We ran r²SCAN with HSE06 band edges on an Al_Mg center in monoclinic MgNa4TeO6 (C2) (remark: further charges may be stable) and found that its number of singly occupied orbitals in the +1 charge state is 0.00 and its number of singly occupied orbitals in the 0 charge state is 1.
We ran r²SCAN+rVV10 with HSE06 band edges on a Li_Mg center in tetragonal Mg2TeSe (I-42d) (in the growth that favours it most) and found that its formation energy in the +1 charge state with the Fermi level at the valence band maximum is 0.85 eV, its formation energy in the 0 charge state with the Fermi level at the valence band maximum is 1.00 eV and its formation energy in the -1 charge state with the Fermi level at the valence band maximum is 2.05 eV.
We ran HSE06 on monoclinic C5H3CuIN3S (P2_1/c) and found that its theoretical band gap energy Eg of the free-standing monolayer is 2.51 eV.
When rhombohedral ScInB2O6 (R-3) is calculated with r²SCAN with HSE06 band edges, the n-type doping limit below the CBM is 0.91 eV.
We ran r2SCAN on the (311) surface of rocksalt lanthanum nitride (Fm-3m) (outermost layer half a plane of La, subsurface N, from the bulk band edges) and found that its ionisation energy is 2.04 eV.
When a neutral v_As center in CuAu-I-type Ga2SbAs (As-rich) is calculated with r²SCAN+rVV10, the E_f is 3.40 eV.
When the (211) surface of A15 SnZr3 (Pm-3n) (outermost layer Zr, subsurface ZrSn) is calculated with r2SCAN, the isotropic surface stress f (tensile positive) is 1.8 N/m.
When the (010) surface of orthorhombic InY3O (Ama2) (outermost layer In, subsurface 3 Y) is calculated with r²SCAN+rVV10, the E_surf is 1.16 J/m^2.
When a Zn_i center in trigonal zinc sulfide (P3m1) is calculated with r²SCAN with HSE06 band edges (remark: further charges may be stable), the number of singly occupied orbitals in the +2 charge state is 0.00, the number of singly occupied orbitals in the +1 charge state is 1 and the number of singly occupied orbitals in the 0 charge state is 0.00.
When the (21-2) surface of triclinic Nb3S5 (P1) (outermost layer 2 Nb (out of 5 Nb), subsurface 5 S) is calculated with r2SCAN, the WF is 3.60 eV.
We ran r²SCAN with HSE06 band edges on a Cu_i center in rhombohedral copper scandium oxide and found that its 0–0 transition energy for hole capture starting from charge state 0 is 2.62 eV, its dFC (hole capture, initial charge state 0) is 0.44 eV, its peak photon energy emitted if hole capture by the 0 charge state is radiative is 2.18 eV and its full width at half maximum of the emission band at room temperature for hole capture at charge 0 is 0.40 eV.
We ran DD-RSH-CAM on a Zr_Sm center in monoclinic CsSmC2O6 (C2/c) (remark: 4f levels left out) and found that its (+/0) donor level above the valence band is 6.01 eV and its (+/0) donor level below the conduction band is 2.78 eV.
When the (110) surface of monoclinic VCaO3 (C2/m) (outermost layer half a plane of O, subsurface Ca) is calculated with r2SCAN, the WF is 3.38 eV.
When the (01-1) surface of triclinic V3S5 (P1) (outermost layer half a plane of V, subsurface 5 S, from the bulk band edges) is calculated with r2SCAN, the EA is 4.87 eV.
When Ag vacancy in AgBi2Se3Cl (P21/m) is calculated with r²SCAN+rVV10 with HSE06 band edges (remark: further charges may be stable), the (+/−) transition level above the valence band is 0.09 eV and the (+/−) transition level below the conduction band is 1.01 eV.
When rhombohedral AlNiTe (R3m) is calculated with r²SCAN+rVV10, the Ni–Al nearest-neighbor distance is 2.40 Å and the Ni–Te nearest-neighbor distance is 2.56 Å.
When the (110) surface of Ag2P2O7 (C2/m) (ending in 2 O over Ag) is calculated with r2SCAN, the sphere-integrated magnetic moment of the topmost silver atoms is 0.35 μ_B.
When C on N's site in Ba2Si5N8 (Pmn21) (site 2a at 0 0.58 0.1) is calculated with r²SCAN with HSE06 band edges (remark: further charges may be stable), the (0/−) acceptor level above the valence band is 1.44 eV and the (0/−) acceptor level below the conduction band is 2.69 eV.
We ran r2SCAN on the (10-1) surface of double perovskite ReFeCa2O6 (outermost layer half a plane of O, subsurface half a plane of O, O, Ca2FeRe, O, 2 O, 2 O and O) and found that its E_surf is 1.07 J/m^2.
When Al on Ti's site in Mg4TiN4 (P-1) is calculated with r²SCAN with HSE06 band edges (remark: further charges may be stable), the (0/−) acceptor level above the valence band is 0.94 eV and the (0/−) acceptor level below the conduction band is 1.85 eV.
We ran r2SCAN on the (111) surface of cubic europium hexaboride (Pm-3m) (outermost layer 3 B, subsurface Eu) and found that its sphere-integrated magnetic moment of the topmost europium atoms is 6.62 μ_B.
When N vacancy in C10H8Dy2N4O14S (C2/c) is calculated with HSE06 (remark: 4f levels left out), the (+/0) donor level above the valence band is 1.10 eV, the (+/0) donor level below the conduction band is 3.41 eV, the (0/−) acceptor level above the valence band is 3.41 eV and the (0/−) acceptor level below the conduction band is 1.11 eV.
When the (0001) surface of hexagonal SnAuY (P6_3mc) (outermost layer half a plane of Y, subsurface Au) is calculated with r2SCAN, the WF is 2.39 eV.
When the (01-12) surface of CeSc3(BO3)4 (R32) (ending in half a plane of O over ScB, half a plane of O and O, from the bulk band edges) is calculated with r²SCAN+U, the EA is 2.55 eV.
We ran r²SCAN+rVV10 on the (101) surface of C20H32CdN4O6S2 (P-1) (ending in O (out of OH2S) over H, H (out of CH3), CH2 (out of CH3), H2S (out of OH2S) and N) and found that its E_surf is 0.20 J/m^2.
When the (001) surface of monoclinic cesium neodymium tetraphosphate (P2_1) (outermost layer O, subsurface P and O, from the bulk band edges) is calculated with r2SCAN (remark: 4f levels left out), the EA is 2.42 eV.
We ran r2SCAN on the (100) surface of FeSi-type ruthenium monosilicide (P2_13) (outermost layer Ru, subsurface Si, from the bulk band edges) and found that its ionisation energy is 4.71 eV.
When the As_Te-P_Te complex in sphalerite-type cadmium telluride is calculated with HSE06, the total magnetic moment in charge state +2 is 0 μ_B and the total magnetic moment in charge state -2 is 0 μ_B.
When the (103) surface of tetragonal RuV2Ti2 (I4/mmm) (outermost layer V, subsurface Ti) is calculated with r2SCAN, the WF is 3.94 eV.
We ran r²SCAN+rVV10 on the (11-2) surface of monoclinic nickel phosphorus trisulfide (C2/m) (outermost layer S, subsurface S, Ni, P and S) and found that its sphere-integrated magnetic moment of the topmost nickel atoms is 0.03 μ_B.
We ran HSE06 on Ca on Al's site next to Hf on Al's site in wurtzite AlN (P63mc) (remark: shallow levels aren't counted) and found that its most positive stable net charge is 2 e and its lowest stable charge state q_min is -1 e.
We ran r2SCAN on the (010) surface of triclinic Bi2SrB4O10 (P-1) (outermost layer half a plane of O, subsurface B) and found that its theoretical energy gap at the surface is 3.79 eV.